First-principles data

1. GeTe (#160), polar rhombohedral structure, in uniaxial strain normal to (11-20), lateral lattice held: HSE06 on r2SCAN geometries (remark: not checked against measurements; in r2SCAN an instability sets in before the peak) ideal uniaxial strength at zero transverse strain (estimated at the strain where the r2SCAN stress peaks) 9.30 GPa